Simulation summary

Within PET-MAD-S 1.6 (machine-learned potential), the neutral Zn vacancy (V_Zn) in Ga3ZnLa in P-1 (30-atom host supercell, chemical potentials taken from the elemental phases) is found to have a formation energy of 0.40 eV. Neutral antisite Al on the Sn sublattice (Al_Sn) (4-fold site) in Sn2Al2Ba in P4/nmm (30-atom host supercell, chemical potentials taken from the elemental phases) was studied in r2SCAN+SOC (remark: doubtful: it includes the strain energy of another functional's geometry), where its formation energy equals 0.42 eV. Within SOGGA, the neutral Se vacancy (V_Se) (site 3 of 4) in PtHf3Se8 in C2/m (36-atom host supercell, chemical potentials taken from the elemental phases) (remark: doubtful: it includes the strain energy of another functional's geometry) is found to have a formation energy of 2.75 eV. Within AM05, a neutral native O interstitial (O_i) in Cs2ZrO3 (caesium zirconate) in Cmcm (36-atom host supercell, chemical potentials taken from the elemental phases) (remark: doubtful: it includes the strain energy of another functional's geometry) is found to have a formation energy of -0.22 eV. A neutral native Se interstitial (Se_i) in SnZnMnSe4 in Imma (28-atom host supercell, chemical potentials taken from the elemental phases) was studied in DFT (LDA) (remark: doubtful: it includes the strain energy of another functional's geometry), where its formation energy equals 1.21 eV. Neutral antisite S on the Cu sublattice (S_Cu) in CuKS in P63/mmc (24-atom host supercell, chemical potentials taken from the elemental phases) was studied in DFT-r2SCAN, where its formation energy equals 1.07 eV. The neutral S vacancy (V_S) (site 2 of 2) in ordered CdS0.5Se0.5 in Pmm2 (24-atom host supercell, chemical potentials taken from the elemental phases) was studied in DFT-PBEsol, where its formation energy equals 2.82 eV. A neutral native As interstitial (As_i) in ordered CaCuAs0.5Sb0.5 in P-6m2 (24-atom host supercell, chemical potentials taken from the elemental phases) was studied in MS0 (remark: doubtful: it includes the strain energy of another functional's geometry), where its formation energy equals 1.74 eV. Neutral antisite Na on the Pd sublattice (Na_Pd) in Pd6LuNaO8 in Pm-3 (32-atom host supercell, chemical potentials taken from the elemental phases) was studied in mBEEF (remark: doubtful: it includes the strain energy of another functional's geometry), where its formation energy equals -1.61 eV. Neutral antisite Mo on the Ti sublattice (Mo_Ti) in Mo7Ti in R-3m (supercell of 32 atoms, under titanium-rich conditions) was studied in DFT-HSE06 (remark: doubtful: it includes the strain energy of another functional's geometry), where its formation energy equals 0.54 eV. Within vdW-DF-C09, neutral antisite Cu on the Ge sublattice (Cu_Ge) in Cu2YCaGe2 in P-3m1 (24-atom host supercell, chemical potentials taken from the elemental phases) (remark: doubtful: it includes the strain energy of another functional's geometry) is found to have a formation energy of 1.64 eV. Within DFT-PBEsol, neutral antisite Al on the Na sublattice (Al_Na) in Na2H4AlO4Cl in P4/nmm (48-atom host supercell, chemical potentials taken from the elemental phases) (remark: doubtful: the cell's symmetry or starting geometry may have kept it from a lower structure) is found to have a formation energy of 4.31 eV. A neutral Zr vacancy (14-fold site) in Zr3Mn2Au in P4/mmm (24-atom cell, from the pure elements) was studied in DFT-PBEsol (remark: doubtful: the cells may be in different spin or electronic states, so their differences needn't come from the stated change), where its formation energy equals 4.57 eV. Within DFT-HSE06, a neutral native O interstitial (O_i) in GaTiSr2O6 in Fm-3m (30-atom host supercell, chemical potentials taken from the elemental phases) (remark: doubtful: it includes the strain energy of another functional's geometry) is found to have a formation energy of -0.05 eV. Within DFT-r2SCAN, neutral antisite Si on the Au sublattice (Si_Au) in AuYSi in P-6m2 (36-atom host supercell, chemical potentials taken from the elemental phases) is found to have a formation energy of 0.54 eV. Neutral interstitial N (N_i) in Al12RhRu in Amm2 (28-atom host supercell, chemical potentials taken from the elemental phases) was studied in BEEF-vdW (remark: doubtful: it includes the strain energy of another functional's geometry), where its formation energy equals -1.28 eV. Neutral antisite Ta on the Mo sublattice (Ta_Mo) in MoTaZr2C4 in P1 (32-atom host supercell, chemical potentials taken from the elemental phases) was studied in PET-OMat-S (machine-learned potential), where its formation energy equals -1.55 eV. The neutral Au vacancy (V_Au) in AuRu2La5 in Fmmm (32-atom host supercell, chemical potentials taken from the elemental phases) was studied in r2SCAN+SOC, where its formation energy equals 2.42 eV. A neutral native Ir interstitial (Ir_i) in ordered Ba0.5Ca0.5IrN in P-4m2 (24-atom host supercell, chemical potentials taken from the elemental phases) was studied in r2SCAN+D3(BJ)-ATM+SOC (remark: doubtful: it includes the strain energy of another functional's geometry), where its formation energy equals 3.37 eV. Neutral antisite In on the Au sublattice (In_Au) (next to 5 Au, 4 In and 1 Sn) in SnIn2Au6 in C2/m (27-atom host supercell, chemical potentials taken from the elemental phases) was studied in PET-OMat-S (machine-learned potential), where its formation energy equals 0.06 eV. Within DFT-r2SCAN, the neutral Hf vacancy (V_Hf) (site 3 of 3) in TaHf5C4N2 in P-3m1 (36-atom host supercell, chemical potentials taken from the elemental phases) is found to have a formation energy of 4.98 eV. Within DFT-PBEsol, a neutral native Yb interstitial (Yb_i) in half-Heusler PtYbSb (24-atom host supercell, chemical potentials taken from the elemental phases) is found to have a formation energy of -0.77 eV. The neutral P vacancy (V_P) in CrPO5 in Cc (28-atom host supercell, chemical potentials taken from the elemental phases) was studied in WC (remark: doubtful: it includes the strain energy of another functional's geometry), where its formation energy equals 8.32 eV. The neutral Y vacancy (V_Y) in ZrY4N5 in I4/m (30-atom host supercell, chemical potentials taken from the elemental phases) was studied in DFT-PBEsol, where its formation energy equals 5.47 eV.